Simulation summary

Q: What does r2SCAN+U+rVV10 give for CsFe2AuBr8 (C2/m)?
A: The formation energy is -0.8 eV/atom.

Task: estimate the r2SCAN meta-GGA result for ordered Sr1.5Ca0.5Pt (C2/m).
Answer: formation energy -0.7 eV/atom

Task: estimate the r2SCAN meta-GGA result for Rh2O3(II).
Answer: formation energy -0.9 eV/atom
Measurements on Rh2O3 (phase not stated) find a formation enthalpy of -91.5 kcal/mol (298 K).

Task: estimate the r2SCAN meta-GGA result for ScV5Si5 (C2/m).
Answer: formation energy -0.6 eV/atom

Q: What does r2SCAN meta-GGA give for TiRuGe (P-62m)?
A: The formation energy is -0.7 eV/atom.

Q: What does r2SCAN meta-GGA give for LaRhAu (Pmma)?
A: The formation energy is -0.7 eV/atom.

Task: estimate the r2SCAN meta-GGA result for SrCaZr8(PO4)12 (P-1).
Answer: formation energy -3.0 eV/atom

Task: estimate the r2SCAN+rVV10 result for Cs2In3Cl5 (C2/m).
Answer: formation energy -1.5 eV/atom